Simulation summary

formula & system & functional & remark & share of the conduction band edge on F [%] & spin splitting of the conduction band edge (minority minus majority) [eV] \\
\hline
2H-MoS2 (P63/mmc) with F on 2.08% of the S sites (7.7×10²⁰ cm⁻³) & bulk layered crystal, periodic array of neutral dopants, at the undoped r2SCAN+rVV10 lattice, site symmetry m, no spin-orbit coupling & LAK on r2SCAN+rVV10 geometries & not checked against measurements; another form is close in energy, and other methods may prefer it & 0.5 & 0.004 \\